Ta₂NbHfGe₂ (space group Cmcm), at 2.5 GPa by PBEsol → electronic density of states near the Fermi level (within about 0.4 eV) 0.467 states/eV per atom
Sn2PbGeSe8 (space group P2/m) by HSE06 → electronic density of states near the Fermi level (within about 0.4 eV) 0.401 states/eV per atom
RhBi₂ (space group C2/m) by r2SCAN (remark: doubtful) → electronic density of states near the Fermi level (within about 0.4 eV) 0.677 states/eV per atom
Pd₂YLaMg₂Si₄ (space group C222) by HISS → electronic density of states near the Fermi level (within about 0.4 eV) 0.194 states/eV per atom, maximum zone-centre phonon frequency ω_max of the modelled cell 465.2 cm⁻¹, mixing energy relative to MgLaPdSi₂ and MgYPdSi₂ in the I-4m2 structure 9.854 meV/atom
ordered ScZrSi₁.₅Ge₀.₅As₂ (space group Fmm2) by r2SCAN → electronic density of states near the Fermi level (within about 0.4 eV) 0.494 states/eV per atom, maximum zone-centre phonon frequency ω_max of the modelled cell 293.0 cm⁻¹
MnTe₅ (space group P2/m) by PBEsol → electronic density of states near the Fermi level (within about 0.4 eV) 0.445 states/eV per atom, highest spin moment of any atom 3.789 μ_B
In3N2P (space group P3m1), +3% uniaxial strain along [11-20], other dimensions held by HSE06 → electronic density of states near the Fermi level (within about 0.4 eV) 0.048 states/eV per atom, ΔE vs. the undeformed cell 8.061 meV/atom, uniaxial stress (tension positive) 4.603 GPa
Rh₄MgCa₃N₄ (space group I-42m) by TPSS → electronic density of states near the Fermi level (within about 0.4 eV) 0.430 states/eV per atom
ordered ZrS₀.₅SeTe₀.₅ (space group Pm) by rVV10 → electronic density of states near the Fermi level (within about 0.4 eV) 0.184 states/eV per atom
Pt₄Mo (space group I4/m) by PBEsol → electronic density of states near the Fermi level (within about 0.4 eV) 0.892 states/eV per atom
AgPd₃ZrHf (space group Imm2) by OFR2 → electronic density of states near the Fermi level (within about 0.4 eV) 0.412 states/eV per atom
Sn7Ge4Si (space group P3m1) by v2-sregTM → electronic density of states near the Fermi level (within about 0.4 eV) 0.109 states/eV per atom
AgZnPt₂La (space group F222) by HSE06 → electronic density of states near the Fermi level (within about 0.4 eV) 0.344 states/eV per atom, mixing energy relative to LaPt₂Zn₂ and LaPt₂Ag₂ in the I4/mmm structure 24.45 meV/atom
AuPtNb₆ (space group Pm-3) by LDA (VWN) → electronic density of states near the Fermi level (within about 0.4 eV) 1.106 states/eV per atom
WV (space group Pm-3m) by HISS → electronic density of states near the Fermi level (within about 0.4 eV) 0.729 states/eV per atom
L12 Ni₃Cr by LDA → electronic density of states near the Fermi level (within about 0.4 eV) 1.262 states/eV per atom, spin polarisation of the electronic states near the Fermi level 64.47 %, highest spin moment of any atom 1.894 μ_B
W₃Nb₂Ta (space group P4/mmm) by LDA (VWN) → electronic density of states near the Fermi level (within about 0.4 eV) 0.719 states/eV per atom
ordered ZrS₀.₄Se₁.₂Te₀.₄ (space group P3m1) by HSE06 → electronic density of states near the Fermi level (within about 0.4 eV) 0.155 states/eV per atom
Ag₃Sc₂ (space group I4/mmm) by AM05 → electronic density of states near the Fermi level (within about 0.4 eV) 0.733 states/eV per atom
In₇As₂Bi₅ (space group R3m) by N12 → electronic density of states near the Fermi level (within about 0.4 eV) 0.148 states/eV per atom
Sc3SeS2 (space group Cmcm) by r2SCAN-L → electronic density of states near the Fermi level (within about 0.4 eV) 0.651 states/eV per atom, mixing energy relative to ScS and ScSe in the P63/mmc structure 10.21 meV/atom
Ti4Nb7Mo (space group I4/mmm) by LDA → electronic density of states near the Fermi level (within about 0.4 eV) 1.530 states/eV per atom
ordered Hf₀.₅Zr₀.₅Cr₂ (space group F-43m) by r2SCAN → electronic density of states near the Fermi level (within about 0.4 eV) 0.710 states/eV per atom
ordered ZrPtSTe₂.₅Se₀.₅ (space group Cm) by HSE06+D3(BJ) → electronic density of states near the Fermi level (within about 0.4 eV) 0.181 states/eV per atom